With r2SCAN meta-GGA, we obtain for triclinic Hf$_3$SnO$_8$ (P1) a volume of 11.7 Å³/atom.